Simulation summary

r2SCAN+rVV10//rev-vdW-DF2 gives Mo(NH)I₃* + H* → Mo(NH)I₂* + HI* on the Mo/N-terminated β-Mo₂N(001) surface (remark: this method puts whole depositions too far uphill; the program warned about an electronic state) an energy change of the surface reaction, each species adsorbed on its own of 1.79 eV.
r2SCAN+rVV10//rev-vdW-DF2 predicts that the reaction MoO2Cl2* + BH2* → MoO2Cl* + BH2Cl* on Mo(321) (remark: the same calculation in rev-vdW-DF2 missed its lab check; only an estimate, as no saddle converged; further bonds break past the saddle) has an activation barrier from reactants adsorbed at infinite separation of 1.72 eV.